DFT results

GeHfO$_4$ (space group P6$_3$mc, hexagonal), Ga$_\text{Ge}$ defect, 1/6 substitution by PBE -> total magnetization of the cell 1.001 Bohr magnetons, maximum atom-resolved spin moment 0.138 Bohr magnetons
defect chalcopyrite Ga$_2$CdSe$_4$, V$_\text{Cd}^{×}$ defect, 35-atom supercell at +3% (001) epitaxial strain by PBEsol (remark: doubtful: the moment doesn't fit the electron count, so bands are partly filled on this k-mesh) -> total magnetization of the cell 1.269 Bohr magnetons, maximum atom-resolved spin moment 0.126 Bohr magnetons
MoWS$_2$Te$_2$ (space group P$\bar{6}$m2, hexagonal), H$_\text{i}^{×}$ defect, 24-site supercell by rVV10 (remark: doubtful) -> total magnetization of the cell 0.262 Bohr magnetons, maximum atom-resolved spin moment 0.048 Bohr magnetons
In3GaSe2S2 (space group P3m1), Ge substituting for In (next to 1 Ga and 3 S), 16.7% Ge by HSE03 (remark: doubtful) -> total magnetization of the cell 0.250 Bohr magnetons, maximum atom-resolved spin moment 0.077 Bohr magnetons
rhombohedral AlBiO$_3$ (space group R3c, rhombohedral), Ti$_\text{Al}$ defect, 1/8 substitution by PBE (remark: doubtful: the moment doesn't fit the electron count, so bands are partly filled on this k-mesh) -> total magnetization of the cell 0.778 Bohr magnetons, maximum atom-resolved spin moment 0.568 Bohr magnetons
Sn3N4 (space group P31c), neutral Sn vacancy (site 1 of 2), 28-atom cell by LDA -> total magnetization of the cell 4 Bohr magnetons, maximum atom-resolved spin moment 0.976 Bohr magnetons
yttrium scandium tantalum oxide (YScTa$_2$O$_8$) (space group P2, monoclinic), F$_\text{O}$ defect (next to 2 Ta and 1 Y), dopant: F, 6.25% by r2SCAN+D3(BJ)-ATM -> total magnetization of the cell 1 Bohr magnetons, maximum atom-resolved spin moment 0.269 Bohr magnetons
aluminum sulfide (Al$_2$S$_3$) (space group Cc, monoclinic), V$_\text{Al}^{×}$ defect (site 2 of 2), 30-site supercell by PBE -> total magnetization of the cell 0.999 Bohr magnetons, maximum atom-resolved spin moment 0.164 Bohr magnetons
rock-salt RbCl (space group Fm-3m), neutral Rb interstitial, 32-atom cell by PBE (remark: doubtful: the moment doesn't fit the electron count, so bands are partly filled on this k-mesh) -> total magnetization of the cell 0.734 Bohr magnetons, maximum atom-resolved spin moment 0.009 Bohr magnetons
sodium lithium fluoride (Na$_5$LiF$_6$) (space group P$\bar{3}$m1, trigonal), V$_\text{Na}^{×}$ defect (site 3 of 3), 36-site supercell by PBE (remark: doubtful) -> total magnetization of the cell 1 Bohr magnetons
GaInPAs (space group Pmm2, orthorhombic), V$_\text{As}^{×}$ defect, 32-site supercell by PBEsol (remark: doubtful: the moment doesn't fit the electron count, so bands are partly filled on this k-mesh) -> total magnetization of the cell 0.775 Bohr magnetons, maximum atom-resolved spin moment 0.046 Bohr magnetons
normal spinel TiMg$_2$O$_4$, Mg$_\text{Ti}^{×}$ defect, 28-site supercell by PW91 -> total magnetization of the cell 2 Bohr magnetons, maximum atom-resolved spin moment 0.236 Bohr magnetons
Ga$_2$CS (space group R3m, rhombohedral), V$_\text{Ga}^{×}$ defect (3-fold site), 28-site supercell by PBEsol (remark: doubtful) -> total magnetization of the cell 3 Bohr magnetons
yttrium scandium aluminum nitride (Y$_3$Sc$_2$Al$_2$N$_7$) (space group R3m, rhombohedral), O$_\text{N}$ defect (site 2 of 7), 1/21 substitution by HSE06 (remark: doubtful) -> total magnetization of the cell 0.500 Bohr magnetons, maximum atom-resolved spin moment 0.053 Bohr magnetons
GeSi3O8 (space group Cmmm), Bi substituting for Si (site 1 of 2), 1 in 12 by r2SCAN -> total magnetization of the cell 1 Bohr magnetons, maximum atom-resolved spin moment 0.215 Bohr magnetons
GeSi$_{11}$ (space group Cm, monoclinic), V$_\text{Si}^{×}$ defect (site 9 of 11), 36-site supercell by PBEsol (remark: doubtful) -> total magnetization of the cell 0.323 Bohr magnetons, maximum atom-resolved spin moment 0.063 Bohr magnetons